DFT results

| Compound | Symmetry | Theory | Formation energy per atom [eV atom⁻¹] |
|---|---|---|---|
| SrTl2P2 | P63/mmc | r2SCAN | -0.47 |